{"formula": "HfSnO4(010) surface", "sg": "Cmmm, No. 65", "case": "outermost layer O, subsurface HfSnO2", "xc": "DFT-r2SCAN", "surface energy γ [J m⁻²]": 1.39}
{"formula": "wurtzite BeO", "sg": "P63mc", "case": "(11-20) surface, ending in BeO over BeO", "xc": "DFT-r2SCAN", "surface energy γ [J m⁻²]": 1.62}
{"formula": "SrSi2O5", "sg": "Cmce", "case": "(001) surface, ending in Sr over 2 O", "xc": "DFT-r2SCAN", "surface energy γ [J m⁻²]": 0.41}
{"formula": "ordered SnTe0.2Se0.8(130) surface", "sg": "I4, No. 79", "case": "outermost layer Sn5TeSe4, subsurface Sn5TeSe4", "xc": "r2SCAN+rVV10", "surface energy γ [J m⁻²]": 0.29}
{"formula": "Hf5N2(100) surface", "sg": "C2/c, No. 15", "case": "outermost layer Hf, subsurface N", "xc": "DFT-r2SCAN", "surface energy γ [J m⁻²]": 2.32}
{"formula": "Rh3P2", "sg": "P-4m2", "case": "(100) surface, ending in half a plane of RhP over Rh2P", "xc": "DFT-r2SCAN", "surface energy γ [J m⁻²]": 1.61}
{"formula": "MnNb3Se6(10-10) surface", "sg": "P6_322, No. 182", "case": "outermost layer half a layer of Nb2Se4, subsurface MnNb2Se4", "xc": "DFT-r2SCAN", "surface energy γ [J m⁻²]": 1.14}
{"formula": "YGaF6(110) surface", "sg": "Fm-3m, No. 225", "case": "outermost layer 2 F, subsurface YGaF2", "xc": "DFT-r2SCAN", "surface energy γ [J m⁻²]": 1.31}
{"formula": "K3Pt2O4", "sg": "Cmcm", "case": "(110) surface, ending in 2 K over KO2", "xc": "DFT-r2SCAN", "surface energy γ [J m⁻²]": 0.40}
{"formula": "Na4CoO4(110) surface", "sg": "P-1, No. 2", "case": "outermost layer Na, subsurface O", "xc": "r2SCAN+U", "surface energy γ [J m⁻²]": 0.60}
{"formula": "CsCl-type IrGa(100) surface", "sg": "Pm-3m, No. 221", "case": "outermost layer half a layer of Ga, subsurface Ir", "xc": "DFT-r2SCAN", "surface energy γ [J m⁻²]": 1.42}
{"formula": "BaCu2Sb2(001) surface", "sg": "I4/mmm, No. 139", "case": "outermost layer half a layer of Ba, subsurface Sb", "xc": "DFT-r2SCAN", "surface energy γ [J m⁻²]": 0.67}
{"formula": "half-Heusler YPdSb(100) surface", "case": "outermost layer half a layer of Pd, subsurface YSb", "xc": "DFT-r2SCAN", "surface energy γ [J m⁻²]": 1.11}
{"formula": "CuInGa4Se8(103) surface", "sg": "P-42m, No. 111", "case": "outermost layer Se, subsurface Se and Ga", "xc": "r2SCAN+rVV10", "surface energy γ [J m⁻²]": 0.65}
{"formula": "Co13Ir2(212) surface", "sg": "P-1, No. 2", "case": "outermost layer Co13Ir2, subsurface Co13Ir2", "xc": "DFT-r2SCAN", "surface energy γ [J m⁻²]": 2.28}
{"formula": "Sc2FeGe2(100) surface", "sg": "C2/m, No. 12", "case": "outermost layer Ge, subsurface Sc and Ge", "xc": "DFT-r2SCAN", "surface energy γ [J m⁻²]": 1.58}